Calculated properties

[PBEsol] CrFe3 in Pm-3m, cubic (remark: doubtful): elastic constant C12 = 164.3 GPa, elastic constant C44 = 204.7 GPa, maximum site-projected spin moment = 1.194 Bohr magnetons, Poisson's ratio from the Hill-averaged bulk and shear moduli = 0.229, longitudinal sound velocity vl (polycrystalline) = 6.986 km/s, aggregate shear-wave velocity VS = 4.140 km/s
[PBEsol] HfPdCo in I4mm, tetragonal: elastic constant C12 = 167.6 GPa, elastic constant C13 = 138.9 GPa, elastic constant C33 = 253.7 GPa, elastic constant C44 = 58.79 GPa, maximum site-projected spin moment = 0.988 Bohr magnetons, Poisson's ratio from the Hill-averaged bulk and shear moduli = 0.374